Compound; Space group; Theory; Result
Sr4Li2Si4ON8; P4/mnc; r2SCAN shifted to the HSE06 gap; "refractive index at long wavelengths 2.03; electronic permittivity 4.11; refractive index at 589 nm 2.07; birefringence at long wavelengths 0.013; birefringence at 589 nm 0.015; Abbe number 31"
Sr2B5O10H; P2_1/c; r2SCAN shifted to the HSE06 gap; "refractive index at long wavelengths 1.61; electronic permittivity 2.59; refractive index at 589 nm 1.62; birefringence at long wavelengths 0.044; birefringence at 589 nm 0.046; Abbe number 81"
InNbTeO5(TeO3); Pca21; r2SCAN shifted to the HSE06 gap; "refractive index at long wavelengths 2.16; electronic permittivity 4.65; refractive index at 589 nm 2.22; birefringence at long wavelengths 0.098; birefringence at 589 nm 0.107; Abbe number 26"
Mo5Cu4O17; P-1; r2SCAN shifted to the HSE06 gap; "refractive index at long wavelengths 2.90; electronic permittivity 8.39; refractive index at 589 nm 4.00; birefringence at long wavelengths 0.182; birefringence at 589 nm 0.580; onset of direct absorption at 1 per μm 1.77 eV"
RhAgLiF5; C2/c; r2SCAN shifted to the HSE06 gap; "refractive index at long wavelengths 1.69; electronic permittivity 2.85; refractive index at 589 nm 1.72; birefringence at long wavelengths 0.059; birefringence at 589 nm 0.087; Abbe number 24"
LiCeC2N4; P2_1/m; r2SCAN shifted to the HSE06 gap; "refractive index at long wavelengths 1.92; electronic permittivity 3.70; refractive index at 589 nm 1.96; birefringence at long wavelengths 0.357; birefringence at 589 nm 0.375; Abbe number 38"
K2MgNp3O12; C2/m; r2SCAN shifted to the HSE06 gap; "refractive index at long wavelengths 1.95; electronic permittivity 3.80; refractive index at 589 nm 2.02; birefringence at long wavelengths 0.082; birefringence at 589 nm 0.124; Abbe number 17"
Pt5Tl2S6; P2_1/c; r2SCAN shifted to the HSE06 gap; "refractive index at long wavelengths 3.37; electronic permittivity 11.4; refractive index at 589 nm 4.34; birefringence at long wavelengths 0.268; birefringence at 589 nm 0.609; onset of direct absorption at 1 per μm 1.92 eV"
C14H20ClN; P21; r2SCAN+rVV10 shifted to the HSE06 gap; "refractive index at long wavelengths 1.69; electronic permittivity 2.84; refractive index at 589 nm 1.71; birefringence at long wavelengths 0.086; birefringence at 589 nm 0.097; Abbe number 35"
CdInO5As; C2/c; r2SCAN shifted to the HSE06 gap; "refractive index at long wavelengths 1.86; electronic permittivity 3.47; refractive index at 589 nm 1.90; birefringence at long wavelengths 0.071; birefringence at 589 nm 0.071; Abbe number 32"
K2MnBr2F2; I4/mmm; r2SCAN+U shifted to the HSE06 gap; "refractive index at long wavelengths 1.65; electronic permittivity 2.73; refractive index at 589 nm 1.68; birefringence at long wavelengths 0.067; birefringence at 589 nm 0.074; Abbe number 44"
InCo2Ta2Sb; I-42d; r2SCAN shifted to the HSE06 gap; "refractive index at long wavelengths 4.41; electronic permittivity 19.4; refractive index at 589 nm 6.04; birefringence at long wavelengths 0.003; birefringence at 589 nm 0.047; onset of direct absorption at 1 per μm 1.47 eV"